Calculated properties

We ran a mean-field microkinetic model on r2SCAN+rVV10//rev-vdW-DF2 (worse than guessing on published processes) on thermal ALD of NiSi on Ni/Si-terminated NiSi(111) from NiCp2, then Si2Cl6, then H2 (doses: 10 Pa for 2 s then 100 Pa for 10 s then 100 Pa for 10 s, with 5 s purges) (remark: this model missed its lab check; the model has no sink for the precursor's carbon, so any that stays limits growth; no growth of NiSi, with solid SiC favoured; that may be false, as this functional puts deposition too far uphill) and found that its net per-cycle Ni growth at 200 °C is 0.00 atoms/nm² and its net per-cycle Si growth at 200 °C is 0.00 atoms/nm².
We ran a mean-field microkinetic model on optB88-vdW//rev-vdW-DF2 (worse than guessing on published processes) on NiSi2 deposition by thermal ALD on (111)-oriented, silicon-terminated NiSi2 exposed to bis(cyclopentadienyl)nickel(II) and then Si3H8 in each cycle (doses: 10 Pa for 2 s then 100 Pa for 10 s, with 5 s purges) (remark: this model missed its lab check; growth from the precursor alone may be false; the model has no sink for the precursor's carbon, so any that stays limits growth; self-limited growth) and found that its net per-cycle Ni growth at 200 °C is 3.1 atoms/nm², its net per-cycle Si growth at 200 °C is 6.2 atoms/nm², its net per-cycle Ni growth at 300 °C is 4.2 atoms/nm², its net per-cycle Si growth at 300 °C is 8.5 atoms/nm², its net per-cycle Ni growth at 400 °C is 3.9 atoms/nm² and its net per-cycle Si growth at 400 °C is 7.8 atoms/nm².
We ran a mean-field microkinetic model on optB88-vdW//rev-vdW-DF2 (worse than guessing on published processes) on thermal ALD of Ni2Si on Ni-terminated δ-Ni2Si(100) (axes b < a < c) from Ni(dmap)2, then SiH2Cl2 (doses: 10 Pa for 2 s then 100 Pa for 10 s, with 5 s purges, dmap: 1-dimethylamino-2-propoxide) (remark: this model missed its lab check; growth from the precursor alone may be false; the model has no sink for the precursor's carbon, so any that stays limits growth; some by-products' volatility is assumed; self-limited growth, off the film's composition; the amount may depend on the film's assumed reach) and found that its net per-cycle Ni growth at 400 °C is 8.1 atoms/nm² and its net per-cycle Si growth at 400 °C is 16 atoms/nm².